Calculated properties

r²SCAN+U gives CoGaRhO4 (P4122) an electron DOS mass m$_{de}$ of 1.0 m0, a N$_{c}$ at 300 K of 2.6e+19 per cm³, an E(next same-spin CB) − E(lowest CB) of 0.03 eV, an effective hole mass of 2.7 m0, a hole density-of-states effective mass of 2.5 m0 and a N$_{V}$ (300 K) of 1e+20 per cm³.

r²SCAN gives GdNi3 (R-3m) a d$_{NN}$(Ni–Ni) of 2.42 angstrom and a minimum gadolinium–nickel bond distance d$_{min}$ of 2.84 angstrom.

r²SCAN gives Sc2HfAu3 (Cmmm) a spectral width of the hyperbolic regime of 0.00 eV and a mean interband ε″ (800–2500 nm) of 23.

r²SCAN gives Mg$_{2}$(OH)$_{3}$Cl (Pnma, No. 62) an electron DOS mass m$_{de}$ of 0.43 m0, a N$_{c}$ at 300 K of 7.2e+18 per cm³, an energy offset of the second conduction band from the first of 1.85 eV, an effective hole mass of 5.6 m0, a hole density-of-states effective mass of 11 m0 and a N$_{V}$ (300 K) of 9.1e+20 per cm³.

r²SCAN predicts that Y$_{2}$CoGa (P2$_{1}$/m, No. 11) has a bulk modulus B of 64 GPa.

r²SCAN predicts that Sc$_{3}$Ru$_{3}$SiAs$_{2}$ (P$\bar{6}$2m, No. 189) has an Im ε$_{inter}$ at ħω = 3 eV of 19 and an Im ε$_{inter}$ at ħω = 5 eV of 8.3.

r²SCAN gives VCr8 (I4/mmm) a V/N of 12.9 A^3/atom.

r²SCAN gives Na4AgCl5 (Immm) a minimum sodium–chlorine bond distance d$_{min}$ of 2.78 angstrom and a minimum silver–chlorine bond distance d$_{min}$ of 2.79 angstrom.

r²SCAN predicts that K4PoO4 (P-1) has a ΔE$_{f}$ of -1.42 eV/atom.

r²SCAN+rVV10 shifted to the HSE06 gap predicts that C$_{10}$H$_{10}$AgBF$_{4}$N$_{4}$S (P2$_{1}$2$_{1}$2, No. 18) has a refractive index for 589 nm light polarised parallel to the a-axis of 1.75, a real part of the refractive index for E ∥ b at 589 nm of 1.75 and a refractive index along the c axis at 589 nm of 1.84.

r²SCAN+rVV10 predicts that K$_{2}$ScNpSe$_{4}$ (P2/m, No. 10) has a site-projected magnetic moment of Sc of 0.03 Bohr magnetons and a site-projected magnetic moment of Np of 3.70 Bohr magnetons.

r²SCAN gives AgAuSn$_{4}$ (P2/m, No. 10) a Bader partial charge averaged over Ag sites of -0.39 e, a Bader partial charge averaged over Au sites of -0.94 e and a Bader partial charge averaged over Sn sites of 0.33 e.

r²SCAN gives Ta$_{2}$MnFe (Fm$\bar{3}$m, No. 225) a Mn spin moment magnitude (with SOC) of 0.17 Bohr magnetons and a Fe spin moment magnitude (with SOC) of 1.55 Bohr magnetons.

r²SCAN+rVV10 gives TlPmGeS4 (P21/m) a ΔE$_{f}$ of -1.19 eV/atom.

r²SCAN predicts that Mg2Au9 (C2/m) has a mean interband ε″ (800–2500 nm) of 47.

r²SCAN gives CuCdPu$_{2}$O$_{8}$ (Cmmm, No. 65) an electron effective mass m* of 2.30 m0.

r²SCAN predicts that Hf$_{5}$Al$_{3}$N (P6$_{3}$/mcm, No. 193) has an average Bader volume per Hf atom of 16.3 Å3, an average Bader volume per Al atom of 21.8 Å3 and an average Bader volume per N atom of 11.9 Å3.

r²SCAN predicts that CsNaZnBr4 (P21/m) has an electronic band gap at the r2SCAN level without SOC of 4.36 eV.

r²SCAN+rVV10 predicts that Sr$_{5}$InS$_{6}$ (C2/m, No. 12) has a VB1–VB2 splitting in the spin channel of the VBM of 1.70 eV.

r²SCAN+rVV10 gives monoclinic URb₅S₆ (#12) a minimum uranium–sulfur bond distance d$_{min}$ of 2.56 angstrom and a minimum rubidium–sulfur bond distance d$_{min}$ of 3.22 angstrom.

r²SCAN shifted to the HSE06 gap predicts that Na$_{2}$HgF$_{6}$ (Pnnm, No. 58) has a long-wavelength index of refraction of 1.71, an ε$_{∞}$ of 2.91, an index of refraction n for 589 nm light of 1.82, a long-wavelength birefringence of 0.133, a 589 nm birefringence of 0.173 and an Abbe's number of 7.1.

r²SCAN+rVV10 predicts that Pb$_{3}$TcO$_{6}$ (Cmc2$_{1}$, No. 36) has a Tc spin moment magnitude (with SOC) of 0.39 Bohr magnetons.

r²SCAN gives KAl(BH$_{4}$)$_{4}$ (Fddd, No. 70) an electric field gradient V$_{zz}$ at K of -0.94 ×10²¹ V/m², a potassium electric field gradient (EFG) asymmetry parameter of 0.12, an unsigned quadrupole coupling constant (QCC) of K of 1.37 MHz, a highest K NQR frequency of 0.686 MHz, an electric field gradient V$_{zz}$ at Al of 1.27 ×10²¹ V/m² and an aluminum electric field gradient (EFG) asymmetry parameter of 0.01.

r²SCAN gives Zr$_{4}$CoZn$_{3}$ (P4/mmm, No. 123) a resistivity × MFP, worst axis of 82.1 ×10⁻¹⁶ Ω m².